First-principles data

- rhombohedral LaAlO3 (space group R-3c), Hf on Al's site next to a vacancy of O, in its lowest form at each charge: DD-r²SCAN (remark: rough, as the host's stress is far from linear; not checked against measurements) V_rel (q = 0) 12.6 Å³
- α-Al2O3 (space group R-3c, no. 167), pair made of Si incorporated on the Al sublattice and interstitial O (Si_Al–O_i), q = 0, S = 1/2, approximately C1 symmetry: PBEsol on HSE06 geometries (remark: this charge is never the stable one) spin population summed over all Al atoms -0.01 electrons, spin population summed over all O atoms 1.00 electrons, spin population summed over all Si atoms 0.01 electrons
- wurtzite AlN (space group P63mc), Ru on Al's site, charge -2, spin 3/2, about C3v symmetry: DD-PBE0 on HSE06 geometries spin population summed over all Al atoms 0.24 electrons, spin population summed over all N atoms 0.50 electrons, spin population summed over all Ru atoms 2.26 electrons
- interstitial hydrogen in amorphous indium tungsten oxide (In:W = 14:1): HISS (remark: a learned potential made the glass; not checked against measurements; single trapped electrons weren't searched, and may be lower in hybrids; some of its traps are shallow in r2SCAN, and may ionise in a larger cell) spread (1σ) of the +1/-1 defect transition level over sites 0.17 eV, std. dev. of ε(+1/-1) across sites, each charge state taken after any hop to lower energy 0.15 eV
- BiSbTe3 (space group P2/m, no. 10), Ti at an interstitial site (Ti_i), ordered alloy: HSE06 hybrid DFT (remark: this charge state isn't settled) nearest-neighbor Ti-Te distance (charge state +3) 2.79 Å, nearest-neighbor Ti-Te distance (charge state +2) 2.87 Å
- dried amorphous SiO2, with strained, exposed Si and 1.4 free OH per nm², reaction O-H* + InMe3 → O-InMe2* + CH4 (first ligand exchange), in-plane supercell area of 1.45 nm²: HSE06-D3(BJ)//r²SCAN+rVV10 (remark: not checked against measurements; one patch of a glass that a learned potential made) energy of reaction ΔE_r (reactants and products both separated) -1.70 eV, reaction energy ΔE_r before product desorption, referenced to the separated reactants -1.84 eV, energy required to desorb the gaseous product 0.14 eV
- reaction MoH2Cp2(g) + 26/3 O3(g) → Mo(s) + 10 CO2(g) + 6 H2O(g): ωB97M-V with measured sublimation enthalpies (remark: this method missed its lab check) ΔH_r at 298 K -74.09 eV
- the reaction CH3CH2I* → CH3CHI* + H* on Ru(0001) precovered with 5.9 CH3 per nm², 1.02 nm² cell: optB88-vdW//rev-vdW-DF2 (remark: the same calculation in rev-vdW-DF2 missed its lab check on clean surfaces' barriers; an adsorbed state may be short-lived; the barrier may be too high, as the path starts above the reactants' lowest state) reverse barrier height, E_b,rev, from products at infinite separation on the surface 0.81 eV